First-principles data

* ordered GeSe0.25Te0.75 (space group #8), -3.6% biaxial strain in the (001) plane, other dimensions held: PBEsol (remark: doubtful: the gap is so narrow that the bands may be crossed or inverted) calculated lowest direct bandgap 0.195 eV
* MgS6SeZn6 (space group #160), +2% biaxial strain in the (0001) plane: PBEsol+D3 calculated lowest direct bandgap 1.737 eV
* MgMoN2 (space group #194): GW (G0W0 from PBEsol) calculated lowest direct bandgap 2.167 eV
* AlAsNSb (space group #156): r2SCAN (remark: doubtful: the gap is so narrow that the bands may be crossed or inverted) calculated lowest direct bandgap 0.414 eV